First-principles data

Formula; Symmetry; Case; Method; Remark; Result
hafnium zirconium nitride (Hf₃Zr₅N₈); P1̄; point defect S_N (site 2 of 4), 1 in 16; DFT-PBEsol; -; average DOS within approximately ±0.4 eV of the Fermi level 0.305 states/eV per atom
iron nickel boride (Fe₂NiB₂); P4/mbm; point defect Li_Ni, 1 in 8; DFT-r2SCAN; doubtful: it includes the strain energy of another functional's geometry; energy of substitution 0.8 eV